LaNRu₂Si₂ (#139), +3% [110] uniaxial strain / HSE06 hybrid DFT / volume per atom 16.0 A^3/atom
Ba₂Bi₄Mg₂Sr (#12) / GGA-PBEsol / volume per atom 34.4 A^3/atom